Calculations on Al$_2$Ag$_3$Zr$_2$ in Cmmm with r²SCAN yield a colour CIELAB (L*) of 80, a colour CIELAB (a*) of 0.00, a colour CIELAB (b*) of 3 and a colour CIELAB (C*) of 3. Calculations on Ti$_4$Sc$_3$ in P6$_3$/m with r²SCAN yield a nearest neighbours (Ti–Ti) of 2.93 Å and a nearest neighbours (Sc–Ti) of 2.95 Å. Calculations on BaAgBi3 in Pmn21 with r2SCAN+rVV10 yield a unscreened plasma energy of free electrons of 2.99 eV, a least unscreened plasma energy over polarisations of 2.71 eV, a lowest plasmon of 10.71 eV, a plasmonic quality −ε1/ε2 at 633 nm of 0.17, a sunlight absorbed by an opaque piece of 43 % and a daylight through a 10 nm film of 27 %. Calculations on WMgYNaO$_6$ in P2$_1$ with r²SCAN yield an electron density of states mass of 3.5 m_e, an effective density of conduction states at 300 K of 1.6e+20 per cm³, a distance to the next conduction band of 0.04 eV, a hole mass of 8.7 m_e, a hole density of states mass of 12 m_e and an effective density of valence states at 300 K of 1.1e+21 per cm³. With r2SCAN+rVV10, we obtain for Bi$_2$GaCa in P4/mmm an interband ε2 (0.5 eV) of 51, an interband ε2 (0.75 eV) of 60, an interband ε2 (1 eV) of 55, an interband ε2 (1.25 eV) of 35, an interband ε2 (1.5 eV) of 32 and an interband ε2 (2 eV) of 18. Calculations on Sn$_2$RuZr$_6$ in P$\bar{6}$2m with r²SCAN yield a shear modulus of 49.9 GPa, a Young's modulus of 131 GPa, a Poisson ratio of 0.31, a density of 7.47 g/cm³, a hydrostatic bulk modulus of 115 GPa and a universal anisotropy index of 0.66. Calculations on C$_2$H$_4$O in P2$_1$/c with r2SCAN+rVV10 shifted to the HSE06 gap yield a refractive index at long wavelengths of 1.53, an electronic permittivity of 2.36, a refractive index at 589 nm of 1.55, a birefringence at long wavelengths of 0.054, a birefringence at 589 nm of 0.057 and a Abbe number of 75. With r²SCAN, we obtain for AgIrLa$_2$Ge$_4$ in Amm2 a unscreened plasma energy of free electrons of 3.44 eV, a least unscreened plasma energy over polarisations of 2.19 eV, a lowest plasmon of 13.39 eV, a sunlight absorbed by an opaque piece of 46 %, a daylight through a 10 nm film of 29 % and a width of hyperbolic range of 0.00 eV.